MS-PBEl predicts that CsCaSbBr6 (P312) has an atomic volume of 46 Å³ per atom.

HSE06 predicts that Ti2Pb (P63/mmc, hexagonal) has an atomic volume of 19 Å³ per atom.

PET-OMat-S (machine-learned potential) predicts that CuAgZnSiTe4 (I-4, tetragonal) has an atomic volume of 29 Å³ per atom.

r2SCAN+SOC predicts that ZrPtGa (P63/mmc, hexagonal) (+1.5% uniaxial deformation along [11-20]) has an atomic volume of 17 Å³ per atom.